compound; symmetry; system; theory; remark; result
rutile GeO2; P42/mnm; Mg on Ge's site; r²SCAN with HSE06 band edges + a polaron self-interaction correction; such peaks were too low in GaN; Eem (radiative e⁻ capture, initial charge -1) 1.28 eV
amorphous oxide with a metal composition of In:Ga:Zn = 2:1:1; -; O atom (bonded to 1 In and 2 Ga at 1.83 to 2.27 Å), melt-quench model no. 5, without defects; r²SCAN with semicore states; "such values missed their lab check; a learned potential made the glass"; oxygen-17 quadrupolar coupling C_Q 4.14 MHz